* bond scission of adsorbed Ir(C2H5)Cl2 that gives Ir(C2H4)Cl2* and H* on iridium (111): harmonic transition-state theory on rev-vdW-DF2 (remark: this method missed its lab check on barriers; further bonds break past the saddle) log10 of the forward rate constant in s⁻¹ (200 °C) 13.0, log10 of the forward rate constant in s⁻¹ (300 °C) 13.1, log10 of the forward rate constant in s⁻¹ (400 °C) 13.1, log10 of the backward rate constant in s⁻¹ (300 °C, per site at unit coverages) 10.0
* bond scission of adsorbed CH3CCC(CH3)O that gives CH3CCCCH3* and O* on molybdenum (110): harmonic transition-state theory on r2SCAN+rVV10//rev-vdW-DF2 (remark: the same calculation in rev-vdW-DF2 missed its lab check on barriers) log10 of the forward rate constant in s⁻¹ (200 °C) 10.5, log10 of the forward rate constant in s⁻¹ (300 °C) 11.0, log10 of the forward rate constant in s⁻¹ (400 °C) 11.3, log10 of the backward rate constant in s⁻¹ (300 °C, per site at unit coverages) -2.8, log10 of the reaction probability per collision from the gas (300 °C) 0.0
* bond scission of adsorbed RuCl2(CO)3 that gives RuCl(CO)3* and Cl* on ruthenium (0001): harmonic transition-state theory on r2SCAN+rVV10//rev-vdW-DF2 (remark: the same calculation in rev-vdW-DF2 missed its lab check on barriers; it probably has a faster way to split; further bonds break past the saddle) log10 of the forward rate constant in s⁻¹ (200 °C) 12.1, log10 of the forward rate constant in s⁻¹ (300 °C) 12.1, log10 of the forward rate constant in s⁻¹ (400 °C) 12.1, log10 of the backward rate constant in s⁻¹ (300 °C, per site at unit coverages) 4.5, log10 of the reaction probability per collision from the gas (300 °C) 0.0
* the reaction Al(CH3)2Cl* + TiI4* → Al(CH3)2ClI* + TiI3* on Al-terminated Al3Ti(110): harmonic transition-state theory on rev-vdW-DF2 (remark: this method missed its lab check on barriers; an adsorbate has partly split; close to its periodic image, so may depend on the cell's size; only an estimate, as no saddle converged) log10 of the forward rate constant in s⁻¹ (200 °C, per site at unit coverages) 9.5, log10 of the forward rate constant in s⁻¹ (300 °C, per site at unit coverages) 9.9, log10 of the forward rate constant in s⁻¹ (400 °C, per site at unit coverages) 10.2
* CH3NCH2* → CH3NCH* + H* on Al/Ir-terminated IrAl(110): harmonic transition-state theory on r2SCAN+rVV10//rev-vdW-DF2 (remark: the same calculation in rev-vdW-DF2 missed its lab check on barriers; the saddle has no imaginary mode on a rigid slab) log10 of the forward rate constant in s⁻¹ (200 °C) 9.6, log10 of the forward rate constant in s⁻¹ (300 °C) 10.2, log10 of the forward rate constant in s⁻¹ (400 °C) 10.7, log10 of the backward rate constant in s⁻¹ (300 °C, per site at unit coverages) 4.1, log10 of the reaction probability per collision from the gas (300 °C) 0.0
* breakup of surface-bound B2 into 2 adsorbed B on NbSi2(10-12) terminated by Si: harmonic transition-state theory on RPBE//rev-vdW-DF2 (remark: the surface itself rearranges; a lower path, on which other bonds change too, may exist) log10 of the forward rate constant in s⁻¹ (200 °C) 3.6, log10 of the forward rate constant in s⁻¹ (300 °C) 5.3, log10 of the forward rate constant in s⁻¹ (400 °C) 6.5, log10 of the backward rate constant in s⁻¹ (300 °C, per site at unit coverages) -1.2
* bond scission of adsorbed CH3NH2 that gives CH2NH2* and H* on tungsten (110): harmonic transition-state theory on RPBE//rev-vdW-DF2 log10 of the forward rate constant in s⁻¹ (200 °C) 4.1, log10 of the forward rate constant in s⁻¹ (300 °C) 5.5, log10 of the forward rate constant in s⁻¹ (400 °C) 6.5, log10 of the backward rate constant in s⁻¹ (300 °C, per site at unit coverages) 2.0, log10 of the reaction probability per collision from the gas (300 °C) -5.1
* TiBr3* → TiBr2* + Br* on N/Ti-terminated TiN(100): harmonic transition-state theory on rev-vdW-DF2 (remark: this method missed its lab check on barriers) log10 of the forward rate constant in s⁻¹ (200 °C) 4.8, log10 of the forward rate constant in s⁻¹ (300 °C) 6.2, log10 of the forward rate constant in s⁻¹ (400 °C) 7.1, log10 of the backward rate constant in s⁻¹ (300 °C, per site at unit coverages) 10.1